First-principles data

At the PET-MAD-S 1.6+D3(BJ) (machine-learned potential) level, SrGeF6 (R-3m) shows a Hill shear modulus of 28.37 GPa, a polycrystalline Young's modulus (Hill) of 74.91 GPa, a C11 of 101.9 GPa, a C12 of 61.54 GPa, a C13 of 36.79 GPa and a C33 of 152.7 GPa.
At the PBEsol level, NiGeO3 (R-3) shows a Hill shear modulus of 95.95 GPa, a polycrystalline Young's modulus (Hill) of 249.8 GPa, a C11 of 371.6 GPa, a C12 of 162.1 GPa, a C13 of 133.2 GPa and a C33 of 302.8 GPa.
At the MACE-MPA-0 (machine-learned potential) level, Ti4GaSi (I422) shows a Hill shear modulus of 55.67 GPa, a polycrystalline Young's modulus (Hill) of 147.8 GPa, a C11 of 213.3 GPa, a C12 of 133.5 GPa, a C13 of 99.70 GPa and a C33 of 202.2 GPa.
At the SevenNet-0 (machine-learned potential) level, HfRuRhIn (F-43m) shows a Hill shear modulus of 37.37 GPa, a polycrystalline Young's modulus (Hill) of 105.2 GPa, a C11 of 217.0 GPa, a C12 of 177.0 GPa, a C44 of 56.80 GPa and a polycrystalline Poisson's ratio ν (Hill average) of 0.408.
At the PET-MAD-S 1.6 (machine-learned potential) level, AgCd2Ga (R3m) shows a Hill shear modulus of 8.23 GPa, a polycrystalline Young's modulus (Hill) of 23.63 GPa, a C11 of 77.57 GPa, a C12 of 53.45 GPa, a C13 of 56.59 GPa and a C33 of 69.16 GPa.
At the PBEsol level, Cd2Hg2SeS3 (C2) shows a Hill shear modulus of 16.06 GPa, a polycrystalline Young's modulus (Hill) of 44.14 GPa, a maximum phonon frequency at Γ (simulation cell) of 278.4 cm-1, a mixing enthalpy with respect to I-42d CdHgSe2 and I-42d CdHgS2 of 2.901 meV atom⁻¹, a polycrystalline Poisson's ratio ν (Hill average) of 0.374 and a polycrystalline longitudinal sound velocity of 3.520 km/s.
According to EAM (force field), Ta5Pt (Cmmm) has a Hill shear modulus of 61.26 GPa, a polycrystalline Young's modulus (Hill) of 165.9 GPa, a polycrystalline Poisson's ratio ν (Hill average) of 0.354, a polycrystalline longitudinal sound velocity of 3.985 km/s, a transverse sound velocity vt of the polycrystalline aggregate of 1.896 km/s and an elastic Debye temperature θD of 242.9 K.
According to PET-OMAD-S (machine-learned potential), K3LaY2Te6 (C2/m) has a Hill shear modulus of 15.03 GPa, a polycrystalline Young's modulus (Hill) of 38.15 GPa, a maximum phonon frequency at Γ (simulation cell) of 163.9 cm-1, a mixing enthalpy with respect to R-3m KLaTe2 and R-3m KYTe2 of 1.333 meV atom⁻¹, a polycrystalline Poisson's ratio ν (Hill average) of 0.270 and a polycrystalline longitudinal sound velocity of 3.186 km/s.